## Ta2VRh in Fm-3m, (110) surface
r²SCAN results
vacuum work function: 4.64 eV

## TiZrTe6 in Pm, monoclinic
r²SCAN+rVV10 results
total magnetic moment per atom: 0.00 μ_B/atom

## Na2Sb5O12 in R3, rhombohedral
r²SCAN results
theoretical band gap: 0.00 eV

## Lu3Au3Bi2Sb2 in I213
HSE06 results
theoretical minimum direct band gap: 0.88 eV

## covellite copper(II) sulphide, (11-20) surface
r²SCAN results
surface energy per unit area: 0.48 J/m^2

## Ni4Mg3O8 in R-3m, rhombohedral, temperature: 300
Boltzmann equation in r²SCAN+U results
mean phonon Γ/ω (r2SCAN+U, 300 K): 1.1 %
proportion of κ_lat due to intermode phonon tunnelling at 300 K (Boltzmann transport, r²SCAN+U): 3.28 %

## calcite-type VBO3 in R-3c
r²SCAN+U results
ρ_calc: 4.05 g/cm^3
energy relative to the most stable decomposition products: -41 meV atom⁻¹

## ZrPtBe in Pnma
r²SCAN results
shear modulus μ: 72 GPa
tensile modulus: 189 GPa

## PdFe3 in Fm-3m, cubic, (110) surface
r²SCAN results
vacuum work function: 4.65 eV

## Mg2Zr6CN7 in Fm-3m
r²SCAN results
E_form: -1.70 eV/atom

## InMg6LiS8 in Fm-3m, cubic
r²SCAN results
cell volume per atom: 17.8 Å3/atom

## alpha-bismuth sesquioxide
r²SCANh results
theoretical minimum direct band gap: 3.66 eV
theoretical band gap including spin-orbit coupling: 3.18 eV
ρ_calc: 9.28 g/cm^3
energy relative to the most stable decomposition products: -41 meV atom⁻¹
experiment: band gap 2.8 eV (approximate), density 9200 kg/m³ (monoclinic); Bi2O3 (β, tetragonal, P-421c): band gap 2.58 eV

## Cu3CsO2 in P-3m1, trigonal
r²SCAN+U results
ρ_calc: 4.71 g/cm^3

## Al2Ca3Sb4 in I-42d, tetragonal
HSE06 results
total magnetic moment per atom: 0.00 μ_B/atom

## Zn2AuAlTe4 in I-42m
r²SCAN results
ρ_calc: 6.13 g/cm^3
energy relative to the most stable decomposition products: 24 meV atom⁻¹
E_coh per atom: 2.84 eV/atom

## CoTiB4 in Pbam, orthorhombic
r²SCAN results
cell volume per atom: 8.0 Å3/atom